Computed values

- GaN, Va(Ga)–B(Ga) center, total magnetic moment 2 μB for q = +1 and 3 μB for q = 0: DD-r2SCAN (remark: the same atoms are lower as another defect; may be a broken-symmetry spin state; the spin is unsure; such values missed their lab check) emission width at 0 K (electron capture at charge +1) 0.31 eV
- RuI(CO)3 + I⁺ + 2e⁻ channel in the electron ionization of gas-phase RuI2(CO)3: B2GP-PLYP-D3(BJ)//ωB97X-D3(BJ) (remark: not checked against measurements; includes a large, rough spin-orbit shift) thermochemical threshold energy at 0 K 12.44 eV
- gas-phase reaction GaMe2(NHEt) → GaMe2(NH2) + C2H4: PBE0-D3(BJ) (remark: not checked against measurements; a lower saddle may have been missed) activation enthalpy at 298 K (one step) 278.9 kJ/mol, activation entropy at 298 K and 1 bar (one step) 4 J/(mol K)
- elementary step *Al(CH3)2 + *MoF6 → *Al(CH3)2F + *MoF5 on the Mo(110) surface: harmonic transition-state theory on r2SCAN+rVV10//rev-vdW-DF2 (remark: the same calculation in rev-vdW-DF2 missed its lab check on barriers; a pose with a barely broken bond is lower; only an estimate, as no saddle converged) log10 of the backward rate constant in s⁻¹ (300 °C, per site at unit coverages) -5.5